Computed values

aqueous-phase oxidation of SiH2(OH)-SiH2SiH3 (a model cluster for silicon) by HO2⁻ at the Si-Si bond, 3 further explicit waters, etchant at 1 mol/L, multistep oxidation by DLPNO-CCSD(T)/CBS//B3LYP-D4 plus ωB97M-V/SMD solvation (remark: this method missed its lab check) => Gibbs energy change ΔG for forming the prereaction complex from the separated reactants at 25 °C -7.6 kJ mol⁻¹, G(TS1) − G(separated reactants) for Si–O formation at 25 °C 20.5 kJ mol⁻¹, relative Gibbs energy of the intermediate adduct (25 °C, separated reactants taken as zero) -0.4 kJ mol⁻¹, free energy of the second transition state (Si–O bond forming, Si–Si and O–O bonds breaking, hydrogen transfer) with respect to the isolated reactants at 25 °C 7.9 kJ mol⁻¹, relative free energy of the product complex (PC) at 25 °C, with the sum of the isolated reactants set to zero -544.3 kJ mol⁻¹
silicon nitride wet-etch step in which aqueous H3O⁺ breaks the Si-N bond of the model cluster Si(OH)3-NH2 by acid hydrolysis, 1 further explicit water, etchant at 1 mol/L, associative path by ωB97M-V/C-PCM//B3LYP-D4 (remark: this method missed its lab check; with so few waters the separated reactants lie too high, so the etchant seems too reactive) => Gibbs energy change ΔG for forming the prereaction complex from the separated reactants at 25 °C -43.2 kJ mol⁻¹, G(TS1) − G(separated reactants) for Si–O formation at 25 °C -34.5 kJ mol⁻¹, relative Gibbs energy of the intermediate adduct (25 °C, separated reactants taken as zero) -40.7 kJ mol⁻¹, ΔG_TS2 (Si-N breaking + H transfer, T = 25 °C, relative to the free reactants) 1.5 kJ mol⁻¹, relative free energy of the product complex (PC) at 25 °C, with the sum of the isolated reactants set to zero -109.9 kJ mol⁻¹
splitting of the germanium–hydrogen bond of Ge(SiH3)2(OH)–H (a cluster mimicking SiGe) by the OH⁻ anion in water, 3 further explicit waters, etchant at 1 mol/L, associative path by r²SCAN-D4/SMD//B3LYP-D4 (remark: this method missed its lab check) => Gibbs energy change ΔG for forming the prereaction complex from the separated reactants at 25 °C 3.0 kJ mol⁻¹, Gibbs energy of activation for TS1 measured from the separated reactants (Ge-O formation and H transfer, 25 °C) 28.9 kJ mol⁻¹, ΔG(INT1, adduct) at 25 °C relative to separated reactants 29.5 kJ mol⁻¹, second-intermediate free energy referenced to the free reactants (bond broken, entering group bonded to the centre, 25 °C) 80.7 kJ mol⁻¹, Gibbs free energy of TS3 (H transfer) relative to the separated reactants at 25 °C 75.2 kJ mol⁻¹, relative free energy of the product complex (PC) at 25 °C, with the sum of the isolated reactants set to zero -3.7 kJ mol⁻¹
the aqueous cleavage of the Sn-O bond of Sn(OH)3-OSn(OH)3 (a cluster model of SnO2) by OH⁻, 3 further explicit waters, etchant at 1 mol/L, hydrolysis by ωB97M-V/SMD//B3LYP-D4 (remark: this method missed its lab check; includes the metal's uptake of water; the metal may hold too few waters; forms with a further bridge, which can be much lower, were left out) => Gibbs energy change ΔG for forming the prereaction complex from the separated reactants at 25 °C -133.4 kJ mol⁻¹, transition-state Gibbs energy with respect to the separated reactants (Sn–O scission, 25 °C) -89.5 kJ mol⁻¹, relative free energy of the product complex (PC) at 25 °C, with the sum of the isolated reactants set to zero -95.4 kJ mol⁻¹
Ge(GeH3)F2-H oxidation at the Ge-H bond (Ge cluster model, oxidant: AcOOH, solvent: water), 3 further explicit waters, etchant at 1 mol/L, one-step oxidation by ωB97M-V/SMD//B3LYP-D4 (remark: this method missed its lab check) => Gibbs energy change ΔG for forming the prereaction complex from the separated reactants at 25 °C 23.3 kJ mol⁻¹, relative free energy of the product complex (PC) at 25 °C, with the sum of the isolated reactants set to zero -368.3 kJ mol⁻¹
cleavage of the Si–F bond by water, assisted by HF, in the SiH(SiH3)2–F cluster model of halogen-etched silicon in aqueous solution, 3 further explicit waters, etchant at 1 mol/L, direct path with no adduct by DLPNO-CCSD(T)/CBS//B3LYP-D4 plus ωB97M-V/SMD solvation (remark: this method missed its lab check) => Gibbs energy change ΔG for forming the prereaction complex from the separated reactants at 25 °C 33.6 kJ mol⁻¹, free-energy barrier from the separated reactants at 25 °C for forming Si–O and breaking Si–F with 5 H transfers 85.7 kJ mol⁻¹, relative free energy of the product complex (PC) at 25 °C, with the sum of the isolated reactants set to zero 59.4 kJ mol⁻¹
aqueous cleavage of the Si-C bond of Si(OH)3-C≡CH (a cluster model of a low-k film, as made or after a plasma) by water, 3 further explicit waters, in pure water, associative path by ωB97M-V/C-PCM//B3LYP-D4 (remark: this method missed its lab check) => Gibbs energy change ΔG for forming the prereaction complex from the separated reactants at 25 °C 8.7 kJ mol⁻¹, G(TS1) − ΣG(isolated reactants) at 25 °C (Si–O bond formation and 2 H transfers) 96.6 kJ mol⁻¹, relative Gibbs energy of the intermediate adduct (25 °C, separated reactants taken as zero) 85.6 kJ mol⁻¹, Gibbs free energy of TS2 (Si–C bond cleavage with 2 H transfers) relative to the separated reactants at 25 °C 115.9 kJ mol⁻¹, relative free energy of the product complex (PC) at 25 °C, with the sum of the isolated reactants set to zero -49.3 kJ mol⁻¹
the aqueous cleavage of the Si-O bond of Si(OH)2F-OSi(OH)3 (a cluster model of SiO2) by HF2⁻ with NH4⁺, 3 further explicit waters, etchant at 1 mol/L, its parts already together, associative path by LC-ωPBE-D3(BJ)/SMD//B3LYP-D4 (remark: this method missed its lab check) => Gibbs energy change ΔG for forming the prereaction complex from the separated reactants at 25 °C 9.5 kJ mol⁻¹, G(TS1) − G(separated reactants) for Si–F formation at 25 °C 27.4 kJ mol⁻¹, ΔG(INT1, adduct) at 25 °C relative to separated reactants 13.6 kJ mol⁻¹, ΔG(IM2) relative to isolated reactants (adduct, T = 25 °C) 43.7 kJ mol⁻¹, TS3 free energy vs. free reactants (Si-O bond rupture, 25 °C) 50.1 kJ mol⁻¹, relative free energy of the product complex (PC) at 25 °C, with the sum of the isolated reactants set to zero -1.2 kJ mol⁻¹
the aqueous cleavage of the Si-O bond of Si(OH)2-O in the ring Si(OH)2O(Si(OH)2O)3 (a cluster model of SiO2) by acid hydrolysis with H3O⁺, 3 further explicit waters, etchant at 1 mol/L, associative path by ωB97M-V/C-PCM//B3LYP-D4 (remark: this method missed its lab check; probably too high, as the hydronium must stay beside the bond) => Gibbs energy change ΔG for forming the prereaction complex from the separated reactants at 25 °C 16.2 kJ mol⁻¹, ΔG(INT1, adduct) at 25 °C relative to separated reactants 78.1 kJ mol⁻¹, ΔG(IM2) relative to isolated reactants (adduct, T = 25 °C) 75.7 kJ mol⁻¹, Gibbs energy of the third activated complex (breaking of the Si-O bond and transfer of H) minus that of the separated reactants at 25 °C 81.9 kJ mol⁻¹, relative free energy of the product complex (PC) at 25 °C, with the sum of the isolated reactants set to zero 41.5 kJ mol⁻¹
the aqueous oxidation of the Ge-Ge bond of GeH2(GeH3)-GeH3 (a cluster model of germanium) by H2O2 with H3O⁺, 3 further explicit waters, etchant at 1 mol/L, its parts already together, one-step oxidation by r²SCAN-D4/SMD//B3LYP-D4 (remark: this method missed its lab check) => Gibbs energy change ΔG for forming the prereaction complex from the separated reactants at 25 °C 20.5 kJ mol⁻¹, Gibbs energy of the transition state relative to the separated reactants (2 Ge-O bonds form, Ge-Ge breaks, O-O breaks and H transfer, 25 °C) 91.7 kJ/mol, relative free energy of the product complex (PC) at 25 °C, with the sum of the isolated reactants set to zero -340.6 kJ mol⁻¹
aqueous reaction in which a water molecule, assisted by HF, cleaves the Si-F bond of SiH3-F, 3 further explicit waters, etchant at 1 mol/L, associative path by PBE0-D3(BJ)/SMD//B3LYP-D4 (remark: this method missed its lab check) => Gibbs energy change ΔG for forming the prereaction complex from the separated reactants at 25 °C 26.6 kJ mol⁻¹, relative Gibbs energy of the intermediate adduct (25 °C, separated reactants taken as zero) 23.0 kJ mol⁻¹, relative Gibbs energy of TS2 at 25 °C (Si-F cleavage and 5 H transfers, separated reactants set to zero) 59.4 kJ mol⁻¹, relative free energy of the product complex (PC) at 25 °C, with the sum of the isolated reactants set to zero 40.2 kJ mol⁻¹
aqueous-phase scission of the Si-O linkage by F⁻ in the Si(OSiH3)2(CH3)-OSiH3 cluster representing a low-κ organosilicate dielectric, 3 further explicit waters, etchant at 1 mol/L, associative path by LC-ωPBE-D3(BJ)/SMD//B3LYP-D4 (remark: this method missed its lab check) => Gibbs energy change ΔG for forming the prereaction complex from the separated reactants at 25 °C 49.0 kJ mol⁻¹, G(TS1) − G(separated reactants) for Si–F formation at 25 °C 67.5 kJ mol⁻¹, relative Gibbs energy of the intermediate adduct (25 °C, separated reactants taken as zero) 57.0 kJ mol⁻¹, ΔG_TS2 relative to the free reactants (Si-O breaking, T = 25 °C) 90.9 kJ mol⁻¹, relative free energy of the product complex (PC) at 25 °C, with the sum of the isolated reactants set to zero 69.6 kJ mol⁻¹
the aqueous cleavage of the Ga-P bond of Ga(OH)2(H2O)-PH2 (a cluster model of GaP) by HF, 6 further explicit waters, etchant at 1 mol/L, a path on which the metal first binds the new group by ωB97M-V/SMD//B3LYP-D4 (remark: this method missed its lab check; includes the metal's uptake of water; the metal may hold too few waters) => Gibbs energy change ΔG for forming the prereaction complex from the separated reactants at 25 °C -16.8 kJ mol⁻¹, G(TS1) − G(separated reactants) for Ga–F formation at 25 °C 5.3 kJ mol⁻¹, relative free energy ΔG of IM1 at 25 °C (bond still intact, new ligand other than water at the metal centre, separated reactants taken as zero) -30.9 kJ mol⁻¹, ΔG(TS2, 2 H transfers) vs. separated reactants at 25 °C 41.0 kJ mol⁻¹, ΔG(IM2) relative to isolated reactants (bond unbroken, new metal-bound group other than H₂O, T = 25 °C) -19.0 kJ mol⁻¹, relative free energy of the product complex (PC) at 25 °C, with the sum of the isolated reactants set to zero -32.3 kJ mol⁻¹
aqueous Si-N bond scission in SiF3-NHSiH3 (a cluster representing silicon nitride) by HF in the presence of H3O⁺, 3 further explicit waters, etchant at 1 mol/L, its parts already together, associative path by ωB97M-V/C-PCM//B3LYP-D4 (remark: this method missed its lab check) => Gibbs energy change ΔG for forming the prereaction complex from the separated reactants at 25 °C 39.1 kJ mol⁻¹, ΔG(INT1, adduct) at 25 °C relative to separated reactants 51.9 kJ mol⁻¹, ΔG(IM2) relative to isolated reactants (adduct, T = 25 °C) -24.2 kJ mol⁻¹
acid hydrolysis of the Ge–F bond in Ge(OH)3-F by aqueous H3O⁺, 3 further explicit waters, etchant at 1 mol/L, associative path by ωB97M-V/SMD//B3LYP-D4 (remark: this method missed its lab check; probably too high, as the hydronium must stay beside the bond) => Gibbs energy change ΔG for forming the prereaction complex from the separated reactants at 25 °C 32.3 kJ mol⁻¹, G(TS1) − G(separated reactants) for Ge–O formation at 25 °C 38.9 kJ mol⁻¹, relative Gibbs energy of the intermediate adduct (25 °C, separated reactants taken as zero) 33.0 kJ mol⁻¹, relative Gibbs energy of TS2 at 25 °C (Ge-F cleavage and 2 H transfers, separated reactants set to zero) 70.0 kJ mol⁻¹, relative free energy of the product complex (PC) at 25 °C, with the sum of the isolated reactants set to zero 43.8 kJ mol⁻¹
OH⁻ attack on SiH2(SiH3)-H (a cluster representing silicon) with Si–H cleavage in water, 3 further explicit waters, etchant at 1 mol/L, associative path by LC-ωPBE-D3(BJ)/SMD//B3LYP-D4 (remark: this method missed its lab check) => Gibbs energy change ΔG for forming the prereaction complex from the separated reactants at 25 °C 29.4 kJ mol⁻¹, G(TS1) − G(separated reactants) for Si–O formation at 25 °C 55.9 kJ mol⁻¹, ΔG(INT1, adduct) at 25 °C relative to separated reactants 45.2 kJ mol⁻¹, ΔG_TS2 relative to the free reactants (Si-H breaking, T = 25 °C) 72.2 kJ mol⁻¹, second-intermediate free energy referenced to the free reactants (bond broken, entering group bonded to the centre, 25 °C) 58.4 kJ mol⁻¹, relative free energy of the product complex (PC) at 25 °C, with the sum of the isolated reactants set to zero -54.3 kJ mol⁻¹
aqueous cleavage of the Si-O bond of SiF-O at a corner of the cage Si4O6, whose other corners bear H (a cluster model of SiO2) by HF2⁻, 3 further explicit waters, etchant at 1 mol/L, associative path by ωB97M-V/SMD//B3LYP-D4 (remark: this method missed its lab check) => Gibbs energy change ΔG for forming the prereaction complex from the separated reactants at 25 °C 30.5 kJ mol⁻¹, G(TS1) − G(separated reactants) for Si–F formation at 25 °C 33.2 kJ mol⁻¹, ΔG(INT1, adduct) at 25 °C relative to separated reactants -9.6 kJ mol⁻¹, G_rel of the second TS (H transfer and Si–F bond formation, 25 °C, zero at the isolated reactants) -2.5 kJ mol⁻¹, ΔG(IM2) relative to isolated reactants (adduct, T = 25 °C) -34.0 kJ mol⁻¹, relative free energy of the product complex (PC) at 25 °C, with the sum of the isolated reactants set to zero -88.3 kJ mol⁻¹
F⁻-assisted hydrolysis of the Si–Ge bond in SiH2(GeH3)-GeH3 (SiGe cluster model) in aqueous solution, 3 further explicit waters, etchant at 1 mol/L, direct path with no adduct by r²SCAN-D4/SMD//B3LYP-D4 (remark: this method missed its lab check) => Gibbs energy change ΔG for forming the prereaction complex from the separated reactants at 25 °C 29.5 kJ mol⁻¹, ΔG of the intermediate vs. separated reactants (bond broken, new group bound to the center, 25 °C) 67.4 kJ mol⁻¹, G(TS2) − G(separated reactants) for H transfer at 25 °C 71.1 kJ mol⁻¹, relative free energy of the product complex (PC) at 25 °C, with the sum of the isolated reactants set to zero -28.8 kJ mol⁻¹
hydrolytic cleavage of the silicon–oxygen bond of the SiO2 model compound Si(OH)2F-OSiH3 facilitated by aqueous HF, 3 further explicit waters, etchant at 1 mol/L, associative path by LC-ωPBE-D3(BJ)/SMD//B3LYP-D4 (remark: this method missed its lab check) => Gibbs energy change ΔG for forming the prereaction complex from the separated reactants at 25 °C 18.9 kJ mol⁻¹, Gibbs energy of activation for TS1 measured from the separated reactants (Si-O formation and H transfer, 25 °C) 66.1 kJ mol⁻¹, ΔG(INT1, adduct) at 25 °C relative to separated reactants 59.4 kJ mol⁻¹, ΔG(IM2) relative to isolated reactants (adduct, T = 25 °C) 57.9 kJ mol⁻¹, TS3 free energy vs. free reactants (Si-O bond rupture, 25 °C) 62.2 kJ mol⁻¹, relative free energy of the product complex (PC) at 25 °C, with the sum of the isolated reactants set to zero 31.8 kJ mol⁻¹
reaction of H2O2 with Al(OH)2(H2O)–OAl(OH)2(H2O) (model compound for Al2O3) in water that cleaves the Al–O linkage but not the reagent's O–O bond, 3 further explicit waters, etchant at 1 mol/L, a path on which the metal first binds the new group by LC-ωPBE-D3(BJ)/SMD//B3LYP-D4 (remark: this method missed its lab check; includes the metal's uptake of water; the metal may hold too few waters; forms with a further bridge, which can be much lower, were left out) => Gibbs energy change ΔG for forming the prereaction complex from the separated reactants at 25 °C -2.5 kJ mol⁻¹, G(TS1) − G(separated reactants) for Al–O formation at 25 °C 2.4 kJ mol⁻¹, relative free energy ΔG of IM1 at 25 °C (bond still intact, new ligand other than water at the metal centre, separated reactants taken as zero) -1.7 kJ mol⁻¹, G(TS2) − G(separated reactants) for H transfer at 25 °C 20.2 kJ mol⁻¹, ΔG(IM2) relative to isolated reactants (bond unbroken, new metal-bound group other than H₂O, T = 25 °C) 10.0 kJ mol⁻¹, TS3 free energy vs. free reactants (Al-O bond rupture, 25 °C) 52.8 kJ mol⁻¹
acidic hydrolysis of Si(OSiH3)2(NH2)-NHSiH3 (a SiON cluster model) at the Si-N bond by H3O⁺ in aqueous solution, 3 further explicit waters, etchant at 1 mol/L, associative path by ωB97M-V/C-PCM//B3LYP-D4 (remark: this method missed its lab check) => Gibbs energy change ΔG for forming the prereaction complex from the separated reactants at 25 °C -0.4 kJ mol⁻¹, G(TS1) − G(separated reactants) for Si–O formation at 25 °C 17.4 kJ mol⁻¹, ΔG(INT1, adduct) at 25 °C relative to separated reactants -1.7 kJ mol⁻¹, ΔG(IM2) relative to isolated reactants (adduct, T = 25 °C) 21.9 kJ mol⁻¹, Gibbs free energy of TS3 (H transfer) relative to the separated reactants at 25 °C 21.1 kJ mol⁻¹, G(INT3, adduct) − G(separated reactants) at 25 °C -29.3 kJ mol⁻¹
the aqueous oxidation of the Si-Ge bond of SiH2(OH)-GeH3 (a cluster model of SiGe) by peracetic acid, 3 further explicit waters, etchant at 1 mol/L, multistep oxidation by r²SCAN-D4/SMD//B3LYP-D4 (remark: this method missed its lab check) => Gibbs energy change ΔG for forming the prereaction complex from the separated reactants at 25 °C 13.7 kJ mol⁻¹, G(TS1) − ΣG(isolated reactants) at 25 °C (Si–O bond formation and 2 H transfers) 57.3 kJ mol⁻¹, ΔG(INT1, adduct) at 25 °C relative to separated reactants 55.0 kJ mol⁻¹, ΔG(IM2) relative to isolated reactants (adduct, T = 25 °C) 30.5 kJ mol⁻¹, Gibbs energy of the third transition state relative to the separated reactants (Si-O forms, Ge-O forms, Si-Ge breaks and O-O breaks, 25 °C) 39.3 kJ/mol, relative free energy of the product complex (PC) at 25 °C, with the sum of the isolated reactants set to zero -436.2 kJ mol⁻¹
H3PO4 attack on a Si(OSiH3)2(OH)-OSiH3 cluster representing SiO2 with Si–O bond rupture in aqueous medium, 3 further explicit waters, etchant at 1 mol/L, associative path by LC-ωPBE-D3(BJ)/SMD//B3LYP-D4 (remark: this method missed its lab check) => Gibbs energy change ΔG for forming the prereaction complex from the separated reactants at 25 °C 24.0 kJ mol⁻¹, relative Gibbs energy of the intermediate adduct (25 °C, separated reactants taken as zero) 70.8 kJ mol⁻¹, ΔG_TS2 relative to the free reactants (Si-O breaking, T = 25 °C) 75.0 kJ mol⁻¹, relative free energy of the product complex (PC) at 25 °C, with the sum of the isolated reactants set to zero 31.7 kJ mol⁻¹
HBr attack on an Al(OH)2(H2O)-OAl(OH)2(H2O) cluster representing Al2O3 with Al–O bond rupture in aqueous medium, 3 further explicit waters, etchant at 1 mol/L, its parts already together, direct path with no adduct by ωB97M-V/C-PCM//B3LYP-D4 (remark: this method missed its lab check; includes the metal's uptake of water; the metal may hold too few waters; forms with a further bridge, which can be much lower, were left out) => Gibbs energy change ΔG for forming the prereaction complex from the separated reactants at 25 °C -43.0 kJ mol⁻¹, free-energy barrier from the separated reactants for Al–Br bond formation and Al–O bond cleavage at 25 °C 8.2 kJ mol⁻¹, relative free energy of the product complex (PC) at 25 °C, with the sum of the isolated reactants set to zero -4.7 kJ mol⁻¹